Simulation summary

Task: estimate the HISS result for O-deficient site (V_O) with 2 H added, close to the monoclinic HfO2(001)/a-SiO2 interface (z = 2.5 Å into m-HfO2, with z = 0 at interface 1) (remark: one site in one model; the same calculation in HSE06 missed its lab check).
Answer: CTL (+2/0) relative to the m-HfO2 VBM 4.28 eV and CTL (0/-2) relative to the m-HfO2 VBM 5.93 eV